DFT results

At the DFT (PBEsol) level, N-doped m-Hf0.5Zr0.5O2 (P21/c), 3.12% of anion sites substituted, with 1.56% compensating O vacancies (zero pressure, one Hf16Zr16O61N2 SQS) (remark: not checked against measurements) shows a shortest axis of the pseudocubic unit cell of 5.122 Å, an intermediate edge length of the pseudocubic cell of 5.190 Å and a longest pseudocubic lattice parameter of 5.290 Å.
At the r2SCAN-D4//ωB97X-D3(BJ) level, the gas-phase dissociative electron attachment e⁻ + CoF(CO)3 → Co(CO)3⁻ + F (remark: not checked against measurements; the double hybrid and the other functionals disagree; a ground state's spin is unsure) shows a thermodynamic threshold energy at 0 K of 2.02 eV.
At the RPBE//rev-vdW-DF2 level, the elementary step Ir(CH2CHCH)* → Ir* + CH2CHCH* on the Al/Ir-terminated IrAl(110) slab shows an ETS − EIS, with the adsorbed reactant as initial state of 1.46 eV.
At the DFT (PBEsol) level, perovskite LaAlO3 ((111) film at 0% biaxial strain, space group C2/c, pseudocubic axes a ≤ b ≤ c, single domain at 0 K and fixed strain) (remark: not checked against measurements) shows an average static dielectric constant of 26.9, an out-of-plane ε(0) of 25.4, a static dielectric constant along a of 26.3, a b-axis static k value of 27.2 and a c-axis static κ of 27.2.
According to scalar-relativistic LDA, a pair of neutral K and Cu atoms in vacuum (lowest state found, E(AB) − E(A) − E(B)) (remark: not checked against measurements) has an interatomic potential at 0.5 Å of 1042.0 eV, an interatomic potential at 0.6 Å of 551.8 eV, an interatomic potential at 0.7 Å of 303.1 eV, an interatomic potential at 0.8 Å of 177.5 eV, an interatomic potential at 0.9 Å of 109.5 eV and an interatomic potential at 1 Å of 69.29 eV.
According to RPBE, As on Si's site next to a vacancy of Si in fluorite-type CoSi2 in Fm-3m (in the lowest form on its migration path) (remark: a rival form or path lies close; not checked against measurements) has a defect relaxation volume of -1.1 Å3.
According to optB88-vdW//rev-vdW-DF2, Ti(NH2)Br2* → Ti(NH2)Br* + Br* on N/Ti-terminated TiN(100) (remark: this method puts whole depositions too far uphill) has an energy change of the surface reaction, each species adsorbed on its own of 0.58 eV.
According to r2SCAN meta-GGA, polar orthorhombic (Pca21) Hf0.5Zr0.5O2 with Fe on 12.5% of the cation sites and compensating vacancies on 3.12% of the O sites (stress-free, one quasi-random Hf14Zr14Fe4O62 cell, uniform polarization reversal with oxygen crossing the cation planes, through Pbcm) (remark: the same calculation in r2SCAN+rVV10 missed its lab check; includes an atom's hop to another site; an electronic state is unsure; real films switch at far lower fields) has a forward-switching intrinsic Ec, from the steepest gradient of the energy–polarization path of 16.2 MV/cm and a theoretical intrinsic coercivity from the steepest slope of the polarization-reversal path, backward of 13.6 MV/cm.
At the RPBE on r2SCAN+rVV10 geometries level, Al adatom on free-standing 1H-MoS2 monolayer with a MoS_3 vacancy cut from the upper face, one Mo removed with three of its S neighbours (remark: not checked against measurements; the top is a crossing of two electronic states; leaving the opening costs more; this method shows no barrier at that structure) shows a crossing barrier from the lower face to the upper face, with the landed adatom as initial state of -0.04 eV.
According to HSE06 hybrid DFT, V_O near the m-HfO2(001)/a-SiO2 interface (1.5 Å into the monoclinic HfO2 from interface 1, total charge 0, reaction: the O vacancy + H2 → 2 H on its cations) (remark: one path at one site in one model; the H2 is bound to the site; not checked against measurements) has an energy of the transition state relative to the final state of 1.37 eV.
At the LAK with a full core hole on r2SCAN geometries level, an O atom (neighbours Zn at 2.05 Å (which has 4 O), In at 2.15 Å (6 O), In at 2.21 Å (5 O), In at 2.27 Å (6 O); 2.4 Å from the defect) at an O vacancy (charge +2; the missing O was bonded to 4 In; nearest metals In at 2.2 Å, In at 2.4 Å, In at 2.4 Å, In at 2.4 Å and Zn at 3.6 Å) in amorphous oxide with a metal composition of In:Ga:Zn = 5:1:3 (smeared by 1 eV, energy axis anchored to the peak position measured for ZnO) (remark: not checked against measurements; a learned potential made the glass) shows a peak absorption cross section at the oxygen K edge (1st peak out of 3) of 1.06 Mb, a peak absorption cross section at the oxygen K edge (2nd peak out of 3) of 0.79 Mb and an absolute height of the 3rd of 3 oxygen K-edge absorption peaks of 0.34 Mb.
According to PBE0-D3(BJ)//ωB97X-D3(BJ), the gas-phase dissociation Hnacnac → CH3NHCCHC(CH3)NCH3 + CH3 (parent molecule: N,N'-dimethyl-2,4-pentanediimine (enamine)) (remark: not checked against measurements) has a dissociation energy at 0 K of 4.23 eV.
According to one-shot HSE06 on r2SCAN+rVV10 orbitals and geometries, a freestanding rutile-type GeO2 (P42/mnm) nanosheet with (110) faces and a thickness of 4 cation layers (2×1 cell, with 2 × (O replaced by 2 F) on each face per 36 Å² cell) (remark: not checked against measurements; the k-mesh can miss a band edge) has an ionisation energy (mean of both faces) of 10.68 eV, an E_vac − E_CBM averaged over both faces of 6.76 eV and a calculated energy gap (counting any surface states) of 3.92 eV.
At the rev-vdW-DF2 level, the band of the free N-H stretch of hydrogen-bonded NH2 bonded to Hf and Si (one mode per cell) at the reacting site after the step N-HfCl3* + NH3 → N-HfCl2(NH2)* + HCl (earlier: HfCl4 binds at N-H and loses Cl as HCl) on β-Si3N4(0001) with 6.0 NH2 and 6.0 NH per nm² (1.5 nm² cell) (remark: the product may have lower forms) shows a mean length of the bonds involved in the stretch of 1.030 Å.
At the r2SCAN meta-GGA level, an H atom (of a hydroxyl; nearest O at 0.974 and 2.03 Å; its O has Ga at 1.93 Å (which has 4 O), In at 2.22 Å (5 O)) at interstitial H (charge -1; as a hydroxyl; nearest metals In at 2.6 Å, Ga at 2.6 Å, Ga at 3.1 Å, In at 3.3 Å and Ga at 3.4 Å) in a-InGaZnO4 (low density, 5.53 g/cc) (remark: such values missed their lab check, which had only other elements; a learned potential made the glass; metals trap two of the electrons, and in HSE06 such forms are almost never as stable as charge +1) shows a ²H NMR quadrupolar coupling parameter C_Q of 0.272 MHz and an EFG tensor asymmetry of 0.08.
According to RPBE, a N adatom on Fe(100) has a shortest interatomic distance to Fe at the equilibrium adsorption site (lowest in energy) of 1.96 Å, a perpendicular height over the clean surface's highest atom, in the most favorable site of 0.43 Å, a Bader charge in the ground-state adsorption site of -1.30 e and a size of the adatom's Hirshfeld spin moment at its lowest-energy binding site of 0.00 μB.